Simulation summary

Calculations on SnBi$_{2}$S$_{3}$ (tin bismuth sulfide) (space group Immm, No. 71) with SCAN yield a density of states within about 0.4 eV of the Fermi level of 0.422 states/eV per atom.
With PBEsol, we obtain for epsilon-hafnium(II) hydride a density of states within about 0.4 eV of the Fermi level of 0.189 states/eV per atom.